First-principles data

[DFT (r2SCAN)] Ta substituting for Cu at the Σ5 (310)[001] symmetric tilt grain boundary in θ-CuAl2, solute concentration per unit boundary area: 1.1 nm⁻² (remark: not checked against measurements; may include another fault beside the boundary; a lower, rearranged form isn't counted): most-stable-site segregation energy, bulk CuAl2 same-site reference, negative when bound = -0.64 eV